Computed values

| compound | case | theory | remark | bond length Cl-Ti [Å] | height above the adsorbate-free surface's top heavy atom [Å] |
|---|---|---|---|---|---|
| bare Pt(111) surface | Cl atom (in Cl3Ti; bonded to Ti) of the adsorbed product of the step TiCl4 → TiCl3* + Cl*, adsorbed at a surface density of 0.94 × 10¹⁴ per cm² | r2SCAN+rVV10 | the program warned about the relaxation's electronic state; the product may have lower forms | 2.19 | 3.6 |